Calculated properties

| compound | symmetry | functional | remark | ΔE_f [eV atom⁻¹] | experiment |
|---|---|---|---|---|---|
| rubidium magnesium fluoride | #221 | LAK | - | -3.7 | - |
| Ir2Pd2GeSi | #187 | r2SCAN | - | -0.1 | - |
| TiRu3O8 | P2/m | r²SCAN+D3(BJ) | doubtful: it includes the strain energy of another functional's geometry | -1.7 | - |
| Bi2Te3 | R-3m | LDA | - | -0.2 | formation enthalpy -77.4 kJ/mol (298 K) |